DFT results

At the PBE+D3(BJ) level, monoclinic ordered SnS$_{1.25}$Se$_{0.75}$ in Cm, no. 8 (Cm-type order, 54% pairs of dissimilar atoms) shows a volume of 24 Å³/atom.

According to AM05, Al4AsP3 in P-43m (remark: doubtful: it includes the strain energy of another functional's geometry) has a formation energy of -0.5 eV/atom.

At the MACE-MPA-0 (machine-learned potential) level, rhombohedral HfZr$_4$CN$_4$ in R$\bar{3}$m, no. 166 (+2% biaxial strain parallel to (11$\bar{2}$0)) shows a volume of 13 Å³/atom.

According to PBEsol, Fe in I4/mmm has a density of states within about 0.4 eV of the Fermi level of 1.259 states/eV per atom and a largest spin moment on one atom of 1.397 μB. In the lab, Fe (γ, Fm-3m) shows an ordered moment of 0.7 μB (for Fe, neutron diffraction).

At the PBE level, tetragonal La$_3$Ti$_2$N$_3$O$_4$ in I$\bar{4}$m2, no. 119 shows a mean electron effective mass of 0.46 m_e.

At the r2SCAN level, simple cubic silicon (remark: doubtful) shows a mean Fermi velocity of 13.83 10⁵ m/s.

At the WC level, tetragonal KFe$_2$As$_2$ in I4/mmm, no. 139 (remark: doubtful: it includes the strain energy of another functional's geometry) shows a formation energy of -0.3 eV/atom.

At the PBE+D3(BJ) level, HfSSe in P2/m (remark: without LO-TO splitting) shows a highest zone-center phonon frequency of 310 cm-1.

At the SevenNet-l3i5 (machine-learned potential) level, tetragonal VWO$_5$ in I4mm, no. 107 (pressurized to 1.5 GPa) shows a volume of 17 Å³/atom.

According to PBE, rhombohedral Sr$_3$MgNi$_{14}$ in R3m, no. 160 has a formation energy of 0.0 eV/atom.

At the CHGNet 0.3.0 (machine-learned potential) level, tetragonal SrAl$_2$TiO$_6$ in P4/mmm, no. 123 shows a bulk modulus of 205 GPa.

According to r2SCAN, tetragonal CsBa$_2$V$_3$O$_{10}$ in P4/mmm, no. 123 has a largest spin moment on one atom of 0.010 μB.

According to PBE, rhombohedral TiAlN$_2$ in R3m, no. 160 has a density of 3.722 g/cm³, a mean distance to the nearest neighbour of 1.935 Å, a lattice constant a of 3.168 Å, a lattice constant c of 15.84 Å and a mean distance from the Ti site to its 4 nearest neighbours of 1.991 Å.

At the PBE level, LiMg6FeO8 in P4/mmm shows a volume of 9 Å³/atom.

According to r2SCAN, AlCu in P-6m2 (+2.4% biaxial strain in the (0001) plane) has a density of states within about 0.2 eV of the Fermi level of 0.242 states/eV per atom, an energy relative to the unstrained cell of 9.835 meV/atom and a mean in-plane stress, positive in tension of 4.664 GPa.

At the PET-OMat-S (machine-learned potential) level, trigonal Sn$_2$CdSeTe$_2$ in P3m1, no. 156 shows a lowest optical phonon at the zone centre (negative if imaginary) of 41.06 cm⁻¹.

According to LDA, monoclinic WMo$_3$SeTe$_7$ in Pm, no. 6 has a density of states within about 0.4 eV of the Fermi level of 0.342 states/eV per atom.

According to PBEsol, white tin (tin) (+2% equibiaxial strain in (001), other strain components zero) has a density of states within about 0.2 eV of the Fermi level of 0.495 states/eV per atom, a mean Fermi velocity of 12.54 10⁵ m/s, an energy relative to the unstrained cell of 8.735 meV/atom and a mean in-plane stress, positive in tension of 2.438 GPa.

According to PBE, tetragonal Na$_2$AgInP$_2$ in P$\bar{4}$m2, no. 115 has a bulk modulus of 42 GPa.

At the PET-OMat-S (machine-learned potential) level, tetragonal Mn$_3$FeNi$_4$ in P4/mmm, no. 123 shows a formation energy of 0.0 eV/atom.

According to PBEsol, TiNiSi2 in P4/mmm (-1% biaxial strain in the (001) plane) has a lattice constant a of 3.739 Å, a lattice constant c of 3.531 Å, a density of 5.475 g/cm³, a mean distance to the nearest neighbour of 2.571 Å, a shortest distance from Si to its first shell of neighbours of 2.571 Å and a longest distance from Si to its first shell of neighbours of 2.644 Å.

At the PBE level, trigonal PdPtSbAs in P3m1, no. 156 shows a volume of 20 Å³/atom.

At the r2SCAN level, monoclinic Sc$_2$GaAlS$_6$ in Cm, no. 8 shows a mean distance from the S site to its first shell of neighbours of 2.439 Å.

According to r2SCAN+SOC, a sheet of WMoSe4 has an electron affinity of 3.9 eV.

According to PET-OMat-S (machine-learned potential), orthorhombic Fe$_2$RuPd$_2$Ni$_3$ in Pmm2, no. 25 (-1.5% biaxial strain parallel to (010)) has an energy relative to the unstrained cell of 4.535 meV/atom and a mean in-plane stress, positive in tension of -3.796 GPa.

At the PBE level, cubic NbMoCo$_4$ in F$\bar{4}$3m, no. 216 (-3.6% equibiaxial strain in (001), other strain components zero) shows a density of states within about 0.2 eV of the Fermi level of 1.619 states/eV per atom.

According to PBEsol, Li2NiO2 in Immm has a bulk modulus of 106 GPa.

At the PBEsol level, monoclinic ScMo$_2$Cr in P2/m, no. 10 (-1% biaxial strain parallel to (100)) shows a volume of 15 Å³/atom.

According to SevenNet-0 (machine-learned potential), orthorhombic Au$_3$Cd$_3$AlAs in Pmm2, no. 25 has a lowest optical phonon at the zone centre (negative if imaginary) of -29.87 cm⁻¹.

According to vdW-DF-cx, Ca2InTaO6 in P4/mmm has a volume of 13 Å³/atom.

At the GLLB-SC level, CdMg2ZnS3Se in Cm (-1.2% biaxial strain in the (001) plane) shows a hole mass (harmonic mean over directions) of 0.596 m_e.

According to SevenNet-0 (machine-learned potential), YNi2B2C in I4/mmm has a volume of 11 Å³/atom.